Calculated properties

| Formula | Symmetry | measured | Functional | Result |
|---|---|---|---|---|
| cesium potassium magnesium bromide (CsK3MgBr6) | #167 | - | r²SCAN+rVV10 | density 3.37 g/cm³; energy above competing phases 41 meV/atom; cohesive energy 3.20 eV/atom |
| N3 O7 Ti6 | #8 | - | r²SCAN | density 4.04 g/cm³; energy above competing phases 14 meV/atom; cohesive energy 6.69 eV/atom; states at Fermi level 0.21 per eV per atom |
| lead vanadium oxide (PbV2O6) | #15 | PbV2O6 (Pnma): density = 5.88 g/cm³ | r²SCAN | density 4.97 g/cm³; energy above competing phases 17 meV/atom; cohesive energy 5.53 eV/atom |
| LiCu3Ti4O12 | Im-3 | - | r²SCAN | density 4.88 g/cm³; energy above competing phases 51 meV/atom; cohesive energy 5.66 eV/atom; states at Fermi level 0.13 per eV per atom |
| nickel carbide (Ni8C) | #12 | - | GGA-PBEsol | density 8.82 g/cm³; energy above competing phases 87 meV/atom; states at Fermi level 1.28 per eV per atom |
| tin oxide (Sn5O6) | #14 | - | r²SCAN | density 5.87 g/cm³; energy above competing phases 44 meV/atom; cohesive energy 4.52 eV/atom |
| CaCrO3 | Pnma | - | r²SCAN+U | density 4.44 g/cm³; energy above competing phases 47 meV/atom |
| lithium magnesium cobalt fluoride (LiMg4CoF12) | #4 | - | r²SCAN | density 3.34 g/cm³; energy above competing phases 8 meV/atom; cohesive energy 4.71 eV/atom |